1. CsGaTe2 in I-42d: HSE theoretical minimum direct energy gap 2.07 eV, theoretical band-gap energy (incl. SOC) 1.90 eV, ρ_calc 4.69 g/cm3, decomposition energy (negative if stable) 62 meV/atom